Computed values

Compound  Space group  Method  Remark  Maximum zone-center phonon frequency (no LO-TO splitting) [1/cm]
CuRu3  P-6m2  MACE-MPA-0 (machine-learned potential)  without LO-TO splitting  210
ordered In$_{0.5}$Al$_{0.5}$N  P3m1  PET-OMAD-S (machine-learned potential)  without LO-TO splitting  702